## Bi2CuFeO6 in No. 146
r2SCAN+U, with HSE06's ε∞ results
maximum electromechanical coupling coefficient k_t²: 21.6 %
maximum piezoelectric voltage constant g33: 66.6 mV m/N
maximum energy harvesting figure of merit e31,f²/ε: 12.7 GPa
highest piezoelectric coupling k² for thickness-shear vibration: 21.5 %

## Li2ZnSnS4 in No. 31
r²SCAN results
maximum electromechanical coupling coefficient k_t²: 1.3 %
maximum longitudinal piezoelectric strain coefficient: 4.9 pC/N
largest e33 over all crystal orientations: 0.27 C/m2
highest e31,f of a substrate-clamped film: 0.27 C/m2
maximum piezoelectric voltage constant g33: 69.5 mV m/N
maximum energy harvesting figure of merit e31,f²/ε: 1.1 GPa

## Al3CrO6 in No. 146
r2SCAN+U, with HSE06's ε∞ results
maximum electromechanical coupling coefficient k_t²: 0.7 %
maximum piezoelectric voltage constant g33: 16.7 mV m/N
maximum energy harvesting figure of merit e31,f²/ε: 1.0 GPa
highest piezoelectric coupling k² for thickness-shear vibration: 1.0 %